DFT results

| formula | space group | method | CBM effective mass [mₑ] | experiment |
|---|---|---|---|---|
| Rb2Po | #225 | r2SCAN+rVV10 | 0.28 | - |
| Li6Te2S | #139 | r2SCAN | 0.40 | - |
| Cs3Pr2SmSe6 | #12 | r2SCAN+rVV10 | 0.49 | - |
| AgSnSeF | #129 | r2SCAN | 0.62 | - |
| C9H14N4O | #2 | r2SCAN+rVV10 | 8.90 | - |
| Ti(IO3)4 | #2 | r2SCAN | 0.97 | - |
| Cu2NpSb2O4Se2 | #12 | r2SCAN | 4.90 | - |
| KH3Se2O6 | #60 | r2SCAN+rVV10 | 1.40 | - |
| CsAg3S2 | #12 | r2SCAN | 0.30 | - |
| AcCuAsH | P3m1 | r2SCAN | 0.22 | - |
| Cs3LaDy2Se6 | C2/m | r2SCAN+rVV10 | 0.51 | - |
| C16H14Cl2Mo2N6O5 | #2 | r2SCAN+rVV10 | 11.00 | - |
| Ge(oP32) | - | r2SCAN | 0.20 | Ge (Fd-3m): electron mass = 1.64 m_e (heavy electrons (larger of two masses)) |
| RbTlY2S4 | #187 | r2SCAN+rVV10 | 0.88 | - |
| K4Nb2Si8O23 | #2 | r2SCAN | 23.00 | - |
| CsLaGe2O6 | C2/c | r2SCAN | 0.52 | - |
| CsNdP4O12 | #14 | r2SCAN | 0.65 | - |
| CuAlSiSe4 | #82 | r2SCAN | 0.95 | - |
| KMnSe2 | #2 | r2SCAN+rVV10 | 2.80 | - |
| GaAsO4·H2O | C2/c | r2SCAN | 0.42 | - |
| AlMo4Te4Se4 | #216 | r2SCAN | 9.00 | - |
| skutterudite IrP3 | - | r2SCAN | 0.89 | - |
| A-type Pr2O3 | #164 | r2SCAN | 0.82 | - |
| BaWS4 | #14 | r2SCAN+rVV10 | 1.90 | - |